Calculated properties

[r2SCAN] GaSb, H(i)–V(Ga) pair, charge -2, atom: Sb with 3 Ga at 2.63 to 2.64 Å, 2.3 Å from the defect: Bader charge of Sb (ground state) = -0.21 e, change in the Bader charge of Sb (from the perfect crystal) = 0.10 e
[r2SCAN] ScAl3 in Pm-3m, vacancy-assisted antimony migration, substituting for Al, as a complex with a vacant Al site: Bader charge of Sb (at the transition state) = -1.54 e, magnetic moment of Sb (at the transition state) = 0 μB, relaxation volume (at the transition state) = 10.1 Å³, shortest Sb-Sc distance (at the transition state) = 2.87 Å, shortest Sb-Al distance (at the transition state) = 2.95 Å
[r2SCAN] Al3Nb in I4/mmm, vacancy-assisted antimony migration, substituting for Al, as a complex with a vacant Al site: Bader charge of Sb (at the transition state) = -1.31 e, magnetic moment of Sb (at the transition state) = 0 μB, relaxation volume (at the transition state) = 4.3 Å³, shortest Sb-Al distance (at the transition state) = 2.79 Å, shortest Sb-Nb distance (at the transition state) = 2.84 Å
[r2SCAN] an extra Sb atom in amorphous Ni55W45, relaxed from the largest voids, mean over sites (remark: a learned potential made the glass): Bader charge of Sb (at the easiest hop's saddle) = -0.06 e, Bader volume of Sb (at the easiest hop's saddle) = 17.8 Å³, magnetic moment of Sb (at the easiest hop's saddle) = 0 μB, distance from Sb to its nearest atom (at the easiest hop's saddle) = 2.40 Å
[r2SCAN] Sb at an Ru site in a-Ru80P20, site average (remark: a learned potential made the glass): Bader charge of Sb = 0.49 e, Bader volume of Sb = 16.1 Å³, magnetic moment of Sb = 0 μB, distance from Sb to its nearest atom = 2.58 Å